Calculated properties

Al<sub>2</sub>GaAs<sub>3</sub> (P3m1), biaxial ε<sub>∥</sub> = +0.8%, (11-20) plane
functional: PBEsol
computed energy band gap: 0.95 eV

β-Ga2O3 (C2/m), -1.5% biaxial strain in the (010) plane
functional: HSE06
computed minimum direct energy gap: 4.251 eV
measured: unstrained Ga2O3 (β, C2/m): smallest direct gap = 4.9 eV (ARPES)

ThSi2-type YSi<sub>2</sub>, -3% uniaxial deformation along [100]
functional: LDA
computed energy band gap: 0.00 eV
measured: unstrained YSi2 (phase not stated): band gap = 0 eV (metallic, no gap)

SrMgAu2 (P4/mmm), on the lattice of CaMgAu2
functional: PBEsol
average DOS within approximately ±0.2 eV of the Fermi level: 0.444 states/eV per atom
directionally averaged bare plasma frequency: 6.714 eV
basal-plane Drude plasma energy ħω_p: 6.784 eV
intraband plasma energy for polarisation parallel to the c axis: 6.572 eV
directionally averaged resistivity–mean free path product: 10.07 10⁻¹⁶ Ω m²
bulk resistivity × MFP, basal plane: 10.29 10⁻¹⁶ Ω m²

A15 PtMo<sub>3</sub>
functional: r2SCAN
enthalpy of formation: -0.10 eV/atom

AlCoSi (P2<sub>1</sub>/m)
functional: HSE06
enthalpy of formation: -0.29 eV/atom

Ni3Ag (C2/m)
functional: HSEsol
total magnetic moment per atom: 0.64 μB per atom

MgHgO2 (R-3m), +1% uniaxial strain along [1-100]
functional: PBEsol
softest optical mode frequency at q = 0 (negative if unstable): 128.5 cm^-1

Al5PAsSb3 (R3m)
functional: SevenNet-0 (machine-learned potential)
bulk modulus B: 55 GPa

Rb<sub>4</sub>I<sub>3</sub>BrF<sub>4</sub> (Amm2), +0.5% uniaxial deformation along [001]
functional: WC
strain energy: 0.139 meV atom⁻¹
axial stress under uniaxial loading (tensile positive): 0.314 GPa

AgCuAl2Te4 (I-4), +3% biaxial strain in the (100) plane
functional: PBEsol
volume: 28.9 Å³ per atom

Ca<sub>2</sub>N<sub>2</sub>S (C2/c), ε = +1.6% along [010], all other strain components zero
functional: r2SCAN
softest optical mode frequency at q = 0 (negative if unstable): 92.65 cm^-1

PbCa<sub>3</sub>S<sub>4</sub> (P4/mmm), P = 4 GPa
functional: r2SCAN
softest optical mode frequency at q = 0 (negative if unstable): 53.67 cm^-1
average high-frequency dielectric constant: 6.994
isotropically averaged refractive index n(λ → ∞): 2.645

V<sub>2</sub>Te (I4/mmm)
functional: TM
average DOS within approximately ±0.2 eV of the Fermi level: 1.162 states/eV per atom
Fermi velocity averaged over the Fermi surface: 2.886 10⁵ m/s

Au<sub>2</sub>Mo (Fd-3m)
functional: HSE06
computed energy band gap: 0.00 eV

CsH₄KRb₂ (P4/mmm), under biaxial strain of -4.5% in the (001) plane, other dimensions fixed
functional: PET-OMat-S (machine-learned potential)
softest optical mode frequency at q = 0 (negative if unstable): 33.61 cm^-1

Y2IrSi (Amm2), +2% uniaxial strain along [001], other dimensions held
functional: r2SCAN+SOC
average DOS within approximately ±0.2 eV of the Fermi level: 0.626 states/eV per atom
Fermi velocity averaged over the Fermi surface: 3.097 10⁵ m/s
strain energy: 3.534 meV atom⁻¹
axial stress under uniaxial loading (tensile positive): 2.492 GPa

MgAs<sub>2</sub>O<sub>6</sub> (P-31m)
functional: PET-OMAD-S (machine-learned potential)
modulus of rigidity (Hill average): 81.35 GPa
Young's modulus (Voigt–Reuss–Hill average): 204.0 GPa
elastic stiffness c11: 337.0 GPa
elastic stiffness c12: 132.2 GPa
elastic stiffness c13: 52.60 GPa
elastic stiffness c33: 182.6 GPa

CdPt<sub>2</sub>CaSr (Imm2)
functional: HSE06
θ<sub>D</sub>^el: 211.1 K

SrCa2Te3 (P-3m1)
functional: LDA
volume: 31.5 Å³ per atom

RhNb<sub>3</sub> (Pm-3n)
functional: SCAN+rVV10
average DOS within approximately ±0.4 eV of the Fermi level: 0.779 states/eV per atom

NbAgNa<sub>2</sub>O<sub>4</sub> (I-42m)
functional: GAM
volume: 16.8 Å³ per atom

KN3 (R-3m)
functional: MS-PBEl
CBM effective mass: 1.10 mₑ

Sc2PSe (P4/mmm), on the lattice of Sc2AsSe
functional: r2SCAN
average DOS within approximately ±0.2 eV of the Fermi level: 0.398 states/eV per atom
Fermi velocity averaged over the Fermi surface: 6.259 10⁵ m/s
directionally averaged bare plasma frequency: 4.654 eV
basal-plane Drude plasma energy ħω_p: 4.633 eV
intraband plasma energy for polarisation parallel to the c axis: 4.695 eV
directionally averaged resistivity–mean free path product: 15.45 10⁻¹⁶ Ω m²

trigonal BaSi<sub>2</sub>
functional: PBEsol
bulk resistivity × MFP, basal plane: 19.14 10⁻¹⁶ Ω m²
bulk resistivity × MFP, c direction: 25.99 10⁻¹⁶ Ω m²

Sr<sub>9</sub>PN<sub>5</sub> (Cm)
functional: HSE06
volume: 23.3 Å³ per atom

Ga<sub>2</sub>Al<sub>2</sub>S<sub>5</sub>Se (C2)
functional: PBEsol
m<sub>h</sub>* (harmonic average over directions): 0.610 mₑ
modulus of rigidity (Hill average): 41.26 GPa
Young's modulus (Voigt–Reuss–Hill average): 107.9 GPa
Poisson's ratio ν<sub>H</sub> in the Hill approximation: 0.308
polycrystalline longitudinal sound velocity: 6.113 km/s

CdMg2S2Se (R3m)
functional: evGW0@r2SCAN
computed energy band gap: 3.13 eV

Ti<sub>2</sub>ScNaO<sub>6</sub> (R3)
functional: r2SCAN
remark: doubtful
CBM effective mass: 1.70 mₑ

AuLiF<sub>4</sub> (C2/m)
functional: r2SCAN
ε(0): 7.0

Cu<sub>3</sub>Mo (P4/mmm)
functional: r2SCAN
remark: doubtful
phonon resistivity ρ<sub>ph</sub> parallel to c at T = 300 K: 18.63 μΩ cm

Mo<sub>3</sub>NbTi<sub>4</sub>N<sub>4</sub> (I4mm)
functional: r2SCAN
enthalpy of formation: -1.18 eV/atom